According to RPBE//r2SCAN+rVV10, the removal of one surface atom as GaCl3(g) on originally adsorbate-free amorphous InGaZnO<sub>4</sub> following oxygen-to-chlorine exchange (7.7 O removed per nm², 2 Cl added per O removed) (1.16 nm^2 surface supercell) (remark: not checked against measurements; a rebuilt layer, which a real surface needn't reach; an upper bound; one patch of a glass that a learned potential made) has a ΔE<sub>removal</sub> at the most favorable site found, with any ligands drawn from the surface of 0.57 eV.
At the RPBE//rev-vdW-DF2 level, the reaction Ti(CH3CH(CH3)OH)(CH3CH(CH3)O)3(NH)* → Ti(CH3CH(CH3)O)3(NH)* + CH3CH(CH3)OH* on N/Ti-terminated TiN(100) shows an activation barrier relative to the adsorbed reactant of 0.13 eV.
According to LAK on r2SCAN geometries, an O atom (bonded to 2 In and 1 Ga; 2.89 Å from the defect) at an O vacancy (charge +2; the missing O was bonded to 3 In and 1 Ga; nearest metals Ga at 2.2 Å, In at 2.3 Å, In at 2.4 Å, In at 2.5 Å and Zn at 3.2 Å) in amorphous In-Ga-Zn oxide (In:Ga:Zn = 3:1:2) (remark: such values missed their lab check; a learned potential made the glass) has a ¹⁷O C_Q of 3.52 MHz.
According to LC-ωPBE-D3(BJ)/SMD//B3LYP-D4, the aqueous cleavage of the Si-O bond of C8H24O4Si4 (SMILES C[Si]1(C)O[Si](C)(C)O[Si:1](C)(C)[O:2][Si](C)(C)O1, between its mapped atoms) by acid hydrolysis with H3O⁺ (plus 3 explicit H2O, etchant conc. 1 M, proceeding directly with no adduct on a path other than the lowest found) (remark: this method missed its lab check; probably too high, as the hydronium must stay beside the bond) has an activation free energy at 25 °C (largest rise from the reactants or any earlier minimum) of 104.0 kJ mol⁻¹.
At the HSE06//r2SCAN+rVV10 level, initially bare α-MoO3(010), after replacing 1.5 O per nm² by 2 F each (1.29 nm² cell) (remark: the slab may be too thin) shows a vacuum level offset between the modified and unmodified surfaces (modified minus unmodified), referenced to the bulk-like region of the slab of -0.08 eV.
At the r2SCAN+rVV10//rev-vdW-DF2 level, the reaction Al(acac)(CH3)2* → Al(CH3)2* + acac* on Rh(211) (acac: acetylacetonate) (remark: the same calculation in rev-vdW-DF2 missed its lab check; only an estimate, as no saddle converged; the slab's lower magnetic state isn't used) shows an activation barrier relative to the adsorbed reactant of 0.72 eV and an E<sub>TS</sub> relative to the gas-phase reactant of -2.11 eV.
According to r2SCAN, a Ti atom (bonded to 5 O at 1.80 to 2.22 Å and 1 N at 2.29 Å; 3.4 Å from the defect's centre; 2.1 Å into the amorphous HfO2 from the electrode's outer plane) at Cl on N's site (in the electrode's outer plane) in a stack of TiN(001)/a-HfO<sub>2</sub>/TiN(001) (+5.2 O/nm²) (remark: one small model of the interface; the stack has a lower, rebuilt form; includes a wider rearrangement of the stack; atoms move off their sites) has a net atomic charge of Ti from Bader analysis of the ground state of 2.26 e and an electron gain on the core-hole atom in bands within about 1 eV of the Fermi level of 1.00.
At the r2SCAN+rVV10 level, isolated W atom on substrate-free 1T-SnS<sub>2</sub> single layer with a cross-layer S vacancy pair on nearest-neighbour top and bottom sites (at the top of the penetration barrier) shows a perpendicular distance from the mid-plane of the sheet of 1.04 Å, a net atomic charge of W from Bader analysis of 1.02 e, a Hirshfeld-partitioned spin magnetization on W of 0.00 μB, a M<sub>tot</sub> of 0 μB, a shortest W-S distance of 2.14 Å and a shortest W-Sn distance of 2.66 Å.